Simulation summary

Crystal  Symmetry  Case  Method  Remark  Formation energy [eV]
cubic PbTe₂  Pa3̄, No. 205  point defect Vac_{Te}⁰, in the lead-rich limit, using a cell of 24 atoms  LDA  -  0.68
orthorhombic AlGa₅Mg₆  Immm, No. 71  point defect Vac_{Ga}⁰ (site 3 of 3), 36-atom cell, μi = μi(pure element)  r2SCAN  -  1.01
monoclinic Cd₈S₂Se₅Te  Cm, No. 8  point defect Vac_{Se}⁰ (site 2 of 5), 32-atom cell, μi = μi(pure element)  LDA  doubtful: it includes the strain energy of another functional's geometry  3.21
tetragonal Al₅RhW₂  P4/mmm, No. 123  point defect Vac_{Al}⁰ (next to 6 Al, 2 Rh and 4 W), 32-atom cell, μi = μi(pure element)  PET-OMAD-S (machine-learned potential)  -  2.24
monoclinic AuNaSe₂  P2₁/c, No. 14  point defect Vac_{Au}⁰, 32-atom cell, μi = μi(pure element)  PBEsol  -  1.80
tetragonal RuZr₄  I4/m, No. 87  point defect Vac_{Ru}⁰, in the ruthenium-rich limit, using a cell of 25 atoms  N12  doubtful: it includes the strain energy of another functional's geometry  2.18
Ca2ScPt4Si3  C222  neutral Ca vacancy, 30-atom cell, from the pure elements  PBEsol  -  3.31
rhombohedral In₄Y₃  R3̄, No. 148  point defect Vac_{In}⁰ (8-fold site), in the yttrium-rich limit, using a cell of 28 atoms  HSE06  doubtful: it includes the strain energy of another functional's geometry  0.25
hexagonal N₂NbTa  P6̄2m, No. 189  point defect Vac_{Ta}⁰ (site 1 of 2), 36-atom cell, μi = μi(pure element)  r2SCAN  -  3.62
Ge7S3SeTe3  P1  neutral Se-on-S antisite (site 2 of 3), 70-atom cell, from the pure elements  LDA  doubtful: it includes the strain energy of another functional's geometry  0.09
trigonal MoS₂Te₂W  P3̄m1, No. 164  point defect Vac_{Te}⁰ (site 2 of 2), 48-atom cell, μi = μi(pure element)  r2SCAN  doubtful: it includes the strain energy of another functional's geometry  1.61
alpha-molybdenum diboride  -  point defect Vac_{Mo}⁰, in the molybdenum-rich limit, using a cell of 24 atoms  r²SCAN+rVV10  doubtful: it includes the strain energy of another functional's geometry  0.07